Q: What does HSE06//r2SCAN+rVV10 give for the reaction H(surface) + 1/2 F2(g) → F(surface) + 1/2 H2(g) on H-passivated 4H-SiC(000-1), one H per surface C, after H→F exchange of 1.0 atoms per nm² (0.98 nm² slab cell) (remark: r2SCAN+rVV10 missed its lab check on metals; on the hexagonally stacked one of this polytype's two terraces)?
A: The mean reaction energy between zero coverage and this coverage is -1.33 eV.

Q: What does binary-encounter-Bethe (BEB) theory on G0W0 levels//ωB97X-D3(BJ) give for gaseous Ru(dmbd)(CO) (name: carbonyl(2,3-dimethylbutadiene)ruthenium) (remark: not checked against measurements)?
A: The electron-impact TICS at 50 eV is 26.0 Å², the electron-impact TICS at 70 eV is 27.3 Å², the electron-impact TICS at 100 eV is 26.5 Å², the electron-impact TICS at 200 eV is 21.1 Å², the electron-impact TICS at 500 eV is 12.4 Å² and the electron-impact TICS at 1000 eV is 7.56 Å².

Q: What does DFT-r2SCAN give for Au on Ru's site in amorphous Ru70Ta30 (mean over sites) (remark: not checked against measurements; a learned potential made the glass)?
A: The substitution energy relative to bulk Au and bulk Ru is 0.81 eV.

Q: What does DFT-PBEsol give for monolayer TaOClI (NbOI2 type, ordered Cl/I bridges, metals paired across the chlorine bridges) (zero-polarization structure, full cell relaxation) (remark: not checked against measurements; it has no polar well)?
A: The energy difference ΔE (this structure minus the polar one) is 0.0 meV per 8-atom cell.

Q: What does B3LYP-D4/C-PCM give for the second transition state in the aqueous cleavage of the Si-H bond of SiH(SiH3)F-H (a cluster model of silicon) by HF2⁻ (3 further explicit waters, etchant at 1 mol/L, associative path; at this point: Si-O forms, Si-H breaks and H transfer)?
A: The length of the Si–H bond to the leaving group is 1.834 Å and the imaginary frequency magnitude is 418 cm⁻¹.

Q: What does LAK on r2SCAN geometries give for an O atom (bonded to 1 In and 2 Ga; 2.65 Å from the defect) at an O vacancy holding one H (charge +1; as H on metal; the missing O was bonded to 1 In and 2 Ga; nearest metals Ga at 1.9 Å, Ga at 1.9 Å, In at 2.4 Å, In at 3.4 Å and Ga at 3.5 Å) in amorphous In-Ga oxide (In:Ga = 1:1) (remark: such values missed their lab check; a learned potential made the glass)?
A: The ¹⁷O NMR quadrupolar coupling parameter C_Q is 5.23 MHz.

Q: What does r2SCAN with HSE06 band edges give for I on Se's site in MgZn7Se8 [F-43m] (an ordered alloy, on the 16e site with 4 Zn neighbours at a mean 2.47 Å, in the growth that favours it most, with chemical potentials relative to the elements of -1.22 eV for I and -1.7 eV for Se) (remark: not converged with the cell's size; not checked against measurements)?
A: The formation energy E_f of the defect with charge +1 for a Fermi level at the top of the valence band is -0.97 eV and the formation energy for EF in the middle of the band gap is 0.28 eV.

Q: What does one-shot HSE06 on r2SCAN+rVV10 orbitals and geometries give for a Pca2_1 Hf0.5Zr0.5O2 (001) slab in vacuum (6 cation layers) (polar axis c, Hf and Zr in alternate planes, 1×2 cell, with 2 × (OH⁻ added on the positive face and H⁺ added on the negative face), doped with 1 Ce for Hf per 53 Å² cell, dopants in the outermost cation layer at the polarization's negative face) (remark: not checked against measurements)?
A: The incorporation energy per Ce dopant from fluorite-structure CeO2, with monoclinic HfO2 as by-product is -0.459 eV per Ce.

Q: What does harmonic transition-state theory on RPBE//rev-vdW-DF2 give for the fragmentation of adsorbed HCN into adsorbed CH and one nitrogen adatom on the Si-terminated (112) face of tetragonal WSi2 with silicon predeposited at an areal density of 14.5 atoms/nm² (slab cell with a surface area of 1.24 nm²) (remark: an adsorbed state may be short-lived; the surface itself rearranges; the search may have missed a lower arrangement of the layer)?
A: The log10(kf/s⁻¹) at 200 °C is 9.0, the log10(kf/s⁻¹) at 300 °C is 9.7 and the log10(kf/s⁻¹) at 400 °C is 10.1.

Q: What does ωB97M-V/C-PCM//B3LYP-D4 give for the aqueous SiF3-NHCH3 + H3PO4 reaction (Si–N cleavage, SiCN cluster model) (associative attack at 1 molar etchant, with 3 more water molecules included explicitly) (remark: this method missed its lab check; in ωB97M-V/SMD it lies below a neighboring minimum, so is no barrier from that side)?
A: The ΔG(TS4) vs. separated reactants (H transfer, 25 °C) is -60.4 kJ mol⁻¹.

Task: estimate the PBE0-D4//rev-vdW-DF2 result for solid La(C9H19N2)(C5Me5)2 (C9H19N2 has SMILES CCC(=NC(C)C)[N-]C(C)C) (hypothetical P21/c molecular crystal with 4 formula units in the primitive cell, packing taken from the Y analog) (remark: the same calculation in rev-vdW-DF2 missed its lab check on differences between like compounds).
Answer: ΔE_sub (static, no vibrations) 122.2 kJ mol⁻¹, ΔH_sub(298 K) estimated as ΔE_static − 2RT 117.2 kJ mol⁻¹ and D4 contribution to ΔE_sub (static) 147.4 kJ mol⁻¹

Q: What does HSE06-D3(BJ)//r2SCAN+rVV10 give for the reaction Al* + 3 F* + 3 Htfac(g) → Al vacancy + Al(tfac)3(g) + 3 HF(g) (tfac = trifluoroacetylacetonate) at a top Al atom (originally bonded to 5 F) on α-AlF3(01-12) at its fivefold site (1.92 nm² cell) (remark: r2SCAN+rVV10 missed its lab check on which materials etch)?
A: The total reaction energy per atom removed is 3.93 eV.

Q: What does r2SCAN+rVV10 give for the band of the Si-H stretch of SiH bonded to three Si (mixed with the antisymmetric Ge-H stretch of GeH3 bonded to Si; one mode per cell) at the reacting site after the step GeH4(g) → GeH3* + H* (at an adatom and the nearest rest atom (bare Si and bare Si)) on adsorbate-free Si(111)-2×2 surface with adatoms (1.5 nm² per periodic cell) (remark: the product may have lower forms)?
A: The ω_harm is 2149 cm⁻¹, the anharmonic wavenumber estimated from a Morse potential is 2069 cm⁻¹ and the harmonic band position after H → D exchange is 1545 cm⁻¹.

Task: estimate the r2SCAN+rVV10 result for the reaction Pb(C2H5)* + F* → Pb vacancy + PbF(C2H5)(g) at a top Pb atom (originally bonded to 7 F) on (111) face of β-PbF2 (1.35 nm² slab cell) (remark: not checked against measurements; may include a rearrangement of the surface; the vacancy's form may be peculiar to r2SCAN+rVV10).
Answer: etch product desorption energy 2.24 eV

Task: estimate the DD-PBE0 on HSE06 geometries result for the titanium-silicon pair (Ti_Hf–Si_Hf) in hafnon (hafnium(IV) silicate) (charge -1, spin 1/2, about Cs symmetry, nucleus: Si with 4 O at 1.62 to 1.63 Å, 3.41 Å from the atom with the most spin).
Answer: spin-up minus spin-down electron count in the atom's Voronoi cell 0.002 electrons

Q: What does DFT-HSE06 give for an added Al atom (bonded to 3 N at 1.85 to 1.91 Å; 2.1 Å into the amorphous Si3N4 from the interface) at a Si dangling bond (backed by three N) with Al in place of the Si (charge -3; spin moment 1 μB; 2.1 Å into the amorphous Si3N4 from the interface) in a stack of Si3N4 with an overlayer of SiO2 (remark: one small model of the interface)?
A: The q_IAO(Al) in the ground state is 0.68 e.

Task: estimate the DFT-r2SCAN result for an O atom (bonded to 3 Ga; 3.36 Å from the defect) at an O vacancy with one H 2.0 Å away (charge -1; as H on metal; the missing O was bonded to 1 In and 2 Ga; the metals nearest to the vacant site are Ga at 1.5 Å, In at 1.6 Å, Ga at 2.3 Å, Ga at 3.3 Å and Zn at 3.6 Å) in amorphous mixed oxide of indium, gallium and zinc in the atomic proportions 1:4:1 (remark: such values missed their lab check; a learned potential made the glass; metals trap two of the electrons, and in HSE06 such forms are almost never as stable as charge +1).
Answer: ¹⁷O NMR quadrupolar coupling parameter C_Q 5.43 MHz and ηQ 0.30

Q: What does RPBE//rev-vdW-DF2 give for N2H4* dissociating to NH2NH* + H* on Ru(0001) at 1.9 chd/nm² (1.59 nm² cell, chd: 1,3-cyclohexadiene) (remark: the clean surface's cell may differ in width)?
A: The transition-state energy relative to that on the clean surface, both referenced to the gas phase is 0.45 eV.

Task: estimate the r2SCAN+rVV10 result for monolayer 1T-ZrS2 (remark: a thin slab's edges, which may be those of its other face).
Answer: valence band maximum relative to the vacuum level -6.80 eV and conduction band minimum relative to the vacuum level -5.26 eV

Task: estimate the transition-state theory with Eckart tunneling on ωB97M-V//ωB97X-D3(BJ) result for the homogeneous gas-phase protolytic reaction between Ta(OH)2I3 and H2O producing Ta(OH)3I2 and HI (remark: this method missed its lab check on rates; overstated, as the saddle lies below the reactants).
Answer: log₁₀ of the rate coefficient in cm³ molecule⁻¹ s⁻¹ at 100 °C in the high-pressure limit -13.1, log₁₀ of the rate coefficient in cm³ molecule⁻¹ s⁻¹ at 200 °C in the high-pressure limit -13.3, log₁₀ of the rate coefficient in cm³ molecule⁻¹ s⁻¹ at 300 °C in the high-pressure limit -13.4 and log₁₀ of the rate coefficient in cm³ molecule⁻¹ s⁻¹ at 400 °C in the high-pressure limit -13.5

Q: What does LAK ΔSCF on r2SCAN geometries give for an O atom (of a hydroxyl; neighbours Ga at 2.04 Å (which has 5 O), Zn at 2.19 Å (5 O), In at 2.21 Å (7 O); H at 0.974 Å; 0.97 Å from the defect) at interstitial H (charge +1; as a hydroxyl; nearest metals Zn at 2.3 Å, Ga at 2.4 Å, In at 2.6 Å, Ga at 3.0 Å and In at 3.0 Å) in amorphous mixed oxide of indium, gallium and zinc in the atomic proportions 3:2:1 (remark: a learned potential made the glass; without the cell's charged background, about 0.2 eV higher per unit of positive charge)?
A: The O 1s core-level binding energy shift relative to the O average in the defect-free film is 1.67 eV.

Q: What does DFT-HSE06 give for ruthenium replacing aluminum in Al3GaP4 [P-43m] (alloy with ordered site occupancies) (remark: a charge may not be stable)?
A: The q_min (lowest stable charge state) is -2 e.

Task: estimate the optB88-vdW//rev-vdW-DF2 result for the elementary step Ni(CO)* → Ni* + CO* on the Al-terminated NiAl(100) slab (remark: the same calculation in rev-vdW-DF2 missed its lab check; the barrier may be too low, as DFT didn't follow the whole path).
Answer: reaction barrier measured from the adsorbed reactant 1.06 eV

Task: estimate the PBEsol ΔSCF on r2SCAN+rVV10 geometries result for a Si atom (in ClH2Si; bonded to 2 H and Cl, and to Ge of the surface) of reacted SiH2Cl2 (split into ClH2Si (on Ge) and Cl (on Si)) on clean, dimerized Si0.5Ge0.5(100) with p(2x2) dimer buckling (surface coverage 0.82 nm⁻²) (remark: its lab check passed, but had no case like this; one random arrangement of the alloy; other products may be lower).
Answer: binding energy Eb of the silicon 2p3/2 level with respect to the vacuum level of the surface without adsorbates (calibrated to one measured line) 105.83 eV and Si 2p3/2 chemical shift referenced to the substrate's own Si 2p3/2 line 1.54 eV